{"compound": "Cu2La2NSb2", "space_group": "I4/mmm", "method": "PET-OMAD-S (machine-learned potential)", "min. optical phonon freq. at Γ (imag. as negative) [1/cm]": 38.04}
{"compound": "Hg3MgSTe3", "space_group": "Amm2", "method": "DFT (PBEsol)", "min. optical phonon freq. at Γ (imag. as negative) [1/cm]": 19.11}
{"compound": "AsP2Ta3", "space_group": "P-6m2", "method": "DFT (PBEsol)", "min. optical phonon freq. at Γ (imag. as negative) [1/cm]": 127.3}
{"compound": "CoCuNiSn2", "space_group": "P3m1", "system": "biaxially strained by +2% in the (11-20) plane", "method": "DFT (r2SCAN)", "min. optical phonon freq. at Γ (imag. as negative) [1/cm]": 98.99}
{"compound": "AuSrZn3", "space_group": "I4mm", "method": "PET-OMAD-S (machine-learned potential)", "min. optical phonon freq. at Γ (imag. as negative) [1/cm]": 66.60}
{"compound": "AlAs6B2GaIn2", "space_group": "P1", "system": "using the In2AlGaB2P6 cell parameters", "method": "DFT (r2SCAN)", "min. optical phonon freq. at Γ (imag. as negative) [1/cm]": 48.55}
{"compound": "AgTi4", "space_group": "I4/mmm", "method": "EAM (force field)", "min. optical phonon freq. at Γ (imag. as negative) [1/cm]": 82.58}
{"compound": "CoCu2", "space_group": "C2/m", "method": "DFT (PBEsol)", "min. optical phonon freq. at Γ (imag. as negative) [1/cm]": 149.9}
{"compound": "Ga3Al2N2P3", "space_group": "I-4m2", "method": "PET-MAD-S 1.6 (machine-learned potential)", "min. optical phonon freq. at Γ (imag. as negative) [1/cm]": 90.46}
{"compound": "Lu2PdAg", "space_group": "P4/mmm", "system": "+0.5% uniaxial strain along [110]", "method": "MACE-MPA-0 (machine-learned potential)", "min. optical phonon freq. at Γ (imag. as negative) [1/cm]": 54.93}
{"compound": "La4Zr", "space_group": "R-3m", "system": "at 2 gigapascals", "method": "DFT (r2SCAN)", "min. optical phonon freq. at Γ (imag. as negative) [1/cm]": 20.36}
{"compound": "AgAsCl6Rb2", "space_group": "Fm-3m", "system": "using the Rb2ScAgCl6 cell parameters", "method": "hybrid DFT (HSE06)", "min. optical phonon freq. at Γ (imag. as negative) [1/cm]": -26.67}